Calculated properties

1. Ba2ZrTiO6 (Fm-3m): r²SCAN effective mass of electrons 0.67 m0
2. ZrSi3O8 (C2/m): PBE effective mass of electrons 1.07 m0
3. ordered MoTe0.5S1.5 (Cm), +3% strain along the [001] axis, no transverse cell relaxation: LDA effective mass of electrons 0.62 m0
4. Mg2Ge2N3Cl3 (R3), (10-10) in-plane biaxial strain of +1.2%: LDA effective mass of electrons 0.35 m0
5. PbZnO2 (P4mm), uniaxial strain ∥ [110]: -1.2%: LDA (remark: doubtful) effective mass of electrons 0.68 m0
6. BaPbHf2O6 (Pmm2): PBE effective mass of electrons 0.91 m0
7. ordered W0.5Mo0.5S2, sheet: r²SCAN effective mass of electrons 0.38 m0
8. PAsO4 (Pnma), (100) in-plane biaxial strain of -2%: LDA effective mass of electrons 1.20 m0
9. PbSnI6 (R3), uniaxial strain ∥ [11-20]: -2.4%: r²SCAN+D3(BJ) effective mass of electrons 0.83 m0
10. BiNbO4 (bismuth niobate) (Cmmm): PBE effective mass of electrons 0.52 m0
11. ordered InSe0.75S0.25 (P3m1): LDA (remark: doubtful: the gap is so narrow that the bands may be inverted) effective mass of electrons 0.06 m0
12. KLiNb2O6 (R3m), (0001) in-plane biaxial strain of -0.8%: SCAN effective mass of electrons 1.96 m0
13. BaHfO2S (P4/mmm), on the lattice of PbHfO2S: PBEsol effective mass of electrons 0.38 m0
14. ordered Hf0.25Zr0.75O2 (Pmmm): PBE (remark: doubtful) effective mass of electrons 0.81 m0
15. PbSc2ZrO6 (R32), at 16 GPa: PBEsol effective mass of electrons 0.65 m0
16. Li2BiAsF12 (P-1), uniaxial strain ∥ [001]: +0.5%: PBE (remark: doubtful) effective mass of electrons 2.02 m0
17. Ge2Sc2S2Te3 (Cm), at 3 GPa: WC effective mass of electrons 0.47 m0
18. Li2BiGaO4 (P-3m1): PBEsol effective mass of electrons 0.30 m0
19. GaScO3 (R3m): PBE effective mass of electrons 0.28 m0
20. YBO3 (yttrium borate) (Pm-3m): PBEsol effective mass of electrons 0.51 m0
21. LuScSi2O7 (C2), at 8 GPa: TPSS (remark: doubtful) effective mass of electrons 2.11 m0
22. RuO4 (ruthenium tetroxide) (C2/c): vdW-DF-C09 effective mass of electrons 2.44 m0
23. Y2O2Te (yttrium oxytelluride) (I4/mmm), +2% biaxial (001) strain at constant perpendicular cell length: PBE effective mass of electrons 1.67 m0
24. In2GaAlS5O (Cm), uniaxial strain ∥ [010]: -2.4%: optB88-vdW effective mass of electrons 0.18 m0